Simulation summary

[r2SCAN50] Ca2ZnO3 [Pnma]: calculated direct band gap = 7.971 eV
[r2SCAN] tetragonal Ca2In2O5 [I-42m, tetragonal]: calculated band-gap energy = 1.93 eV
[MACE-MPA-0 (machine-learned potential)] orthorhombic Y4Se3O4 [Amm2, orthorhombic]: lowest ω_opt(Γ) (< 0 if imaginary) = 29.19 cm-1
[r2SCAN] cubic ZnN [F-43m, cubic] (remark: without LO-TO splitting): highest-frequency Γ mode without LO–TO splitting = 423 cm-1